We ran r2SCAN with half a core hole on an O atom (neighbours In at 2.10 Å (which has 5 O), In at 2.17 Å (5 O), In at 2.26 Å (6 O), In at 2.35 Å (6 O); 2.31 Å from the defect) at an O vacancy (charge +2; the missing O was bonded to 2 In and 2 Ga; nearest metals In at 2.3 Å, Ga at 2.5 Å, In at 2.6 Å, Ga at 3.0 Å and Ga at 3.3 Å) in low-density a-InGaZnO4 (ρ = 5.53 g/cm³) (remark: such values missed their lab check; a learned potential made the glass) and found that its shift of the onset of the O K-edge absorption (relative to the same atom without the defect) is -0.39 eV and its shift of the centroid of the O K-edge absorption (relative to the same atom without the defect) is -0.54 eV.